formula  space group  system  method  remark  specific surface energy [J/m^2]
KLaTa2O7  Amm2  (001) surface  r²SCAN  may be polar  1.1
Rh₆LaGe₄(303̄1) surface  P6̄m2, hexagonal  -  r²SCAN  -  1.8
thorium tritelluride(001) surface  P2₁/m, monoclinic  -  r2SCAN+rVV10  -  0.1
Ba2CaUO6  P21/c  (011) surface  r²SCAN  -  1.0